Formula; Case; Method; Remark; new carbon–magnesium bond length in the product [Å]
MgF2(110); "ligand transfer F* + Al(CH3)3 → CH3* + AlF(CH3)2, which hands CH3 to a top Mg atom (originally bonded to 5 F; already with 1 CH3 in place of as many F), 1.58 nm² cell"; r2SCAN+rVV10; the product has a lower form; 2.33